DFT results

ScBr2Cl in P1 / r²SCAN (remark: doubtful: it includes the strain energy of another functional's geometry) / formation energy referenced to the R-3 phases of ScBr3 and ScCl3 2.396 meV per atom